Calculated properties

Ag2CdSiS4(001) surface (I-42m) | r²SCAN (remark: may be polar) | surface energy 1.13 J/m2
GaAl4N5 (P3m1), (11-20) surface | r²SCAN | surface energy 2.38 J/m2
Ac2Rh3PdGe4 (P-4m2), (113) surface | r²SCAN | surface energy 1.09 J/m2
Ag2HgSnTe2Se2(20-1) surface (C2) | r²SCAN+rVV10 (remark: perhaps lowered by a distortion) | surface energy 0.37 J/m2
Ti3Co3BeB2(30-31) surface (P-62m), no spin | PBEsol | surface energy 3.28 J/m2
TcTeSe(111) surface (F-43m) | r²SCAN+rVV10 | surface energy 0.89 J/m2
Tl2PdAs4Se8(001) surface (P-1) | r²SCAN+rVV10 | surface energy 0.20 J/m2
As2Te2S(0001) surface (R-3m) | r²SCAN+rVV10 | surface energy 0.17 J/m2
CaCu2Sn2Te4(001) surface (I-4m2) | r²SCAN+rVV10 | surface energy 0.44 J/m2
ZnAs2 (P21/c), (210) surface | r²SCAN | surface energy 0.51 J/m2
CaMg4SnBi2(20-21) surface (P63/mmc) | r²SCAN (remark: perhaps lowered by a distortion) | surface energy 0.54 J/m2
RhSbTe(110) surface (P213) | r²SCAN | surface energy 1.11 J/m2
Tl3Au5S4 (R-3m), (02-21) surface | r²SCAN | surface energy 0.24 J/m2
PdPtSe2(010) surface (Pmmm) | r²SCAN | surface energy 0.61 J/m2
Bi2CoFeO6(02-21) surface (R3) | r²SCAN | surface energy 1.05 J/m2
SiSe2 (I-42d), (110) surface | r²SCAN+rVV10 | surface energy 0.67 J/m2